orthorhombic Gd2NiCuIn (Amm2) by DFT-r2SCAN -> volume 21 Å^3/atom
orthorhombic Sr3Cu4Sn4 (Immm) by DFT-r2SCAN -> (ρλ)_max (worst transport axis) 34.1 ×10⁻¹⁶ Ω m²
hexagonal Sc4SnC2S (P-6m2) by DFT-r2SCAN -> magnitude of the S quadrupole coupling constant 3.86 MHz, highest NQR transition frequency for S 1.93 MHz
tetragonal La2Ir4InAs3 (P-4m2) by DFT-r2SCAN -> R(450 nm) 46 %, R(550 nm) 45 %, R(633 nm) 47 %, R(650 nm) 47 %
tetragonal ZrCoNiSi2 (I-4m2) by DFT-r2SCAN -> maximum sphere-projected spin moment 0.98 μ_B
monoclinic C8H6AgN3 (P21/c) by r2SCAN+rVV10 -> Pugh ratio (K/G) 2.43, longitudinal acoustic velocity 3.64 km s⁻¹, transverse sound velocity 1.88 km s⁻¹, average speed of sound 2.10 km s⁻¹, Θ_D 291 K, minimal lattice thermal conductivity (k_min) 0.89 W/(m·K)
orthorhombic Hf2Rh5Pt (Pbam) by DFT-r2SCAN -> volume 15 Å^3/atom
orthorhombic La2Ni5Cu5 (Pmmm) by DFT-r2SCAN -> interband contribution to ε_2 at 0.5 eV 55, interband contribution to ε_2 at 0.75 eV 71, interband contribution to ε_2 at 1 eV 50, interband contribution to ε_2 at 1.25 eV 42, interband contribution to ε_2 at 1.5 eV 31, interband contribution to ε_2 at 2 eV 20
orthorhombic Mg5ZrAu6 (Immm) by DFT-r2SCAN -> average Bader volume of Mg 5.8 Å^3, average Bader volume of Zr 13.4 Å^3, average Bader volume of Au 29.1 Å^3
CuAuS4 (P2/c) by DFT-r2SCAN -> electron effective mass m_e* at 7° from c 0.25 m_e, effective electron mass at 7° to the a* axis 0.64 m_e, conduction-band effective mass along b 0.80 m_e
hexagonal ScIr3B4 (P63/m) by DFT-r2SCAN -> interband contribution to ε_2 at 0.5 eV 28, interband contribution to ε_2 at 0.75 eV 22, interband contribution to ε_2 at 1 eV 14, interband contribution to ε_2 at 1.25 eV 12, interband contribution to ε_2 at 1.5 eV 13, interband contribution to ε_2 at 2 eV 23
monoclinic cobalt dioxide (CoO2) (C2/m) by r2SCAN+U -> 3d-projected local density of states at the Fermi level per eV per cobalt atom 0.15, 2p-projected local density of states at the Fermi level per eV per oxygen atom 0.13
tetragonal Y4AgIn (P4/mmm) by DFT-r2SCAN -> R(450 nm) 50 %, R(550 nm) 48 %, R(633 nm) 49 %, R(650 nm) 51 %
tetragonal TiAg4 (I4/m) by DFT-r2SCAN -> ⟨q_Bader⟩(Ti) 1.36 e, ⟨q_Bader⟩(Ag) -0.34 e
Ti4Mn3Rh (Pmmm) by DFT-r2SCAN -> 3d-projected local density of states at the Fermi level per eV per titanium atom 0.37, 3d-projected local density of states at the Fermi level per eV per manganese atom 0.78, 4d-projected local density of states at the Fermi level per eV per rhodium atom 0.18
monoclinic RbLaTiS4 (P21/m) by r2SCAN+rVV10 -> number of electrons in occupied 3p states per S atom 4.7, centroid of the occupied S 3p PDOS (E_VBM = 0) -1.57 eV